| compound | symmetry | method | ΔH<sub>f</sub> [eV atom⁻¹] |
|---|---|---|---|
| monoclinic GaAgMgTe<sub>3</sub> | Cm, no. 8 | PET-MAD-S 1.6 (machine-learned potential) | -0.57 |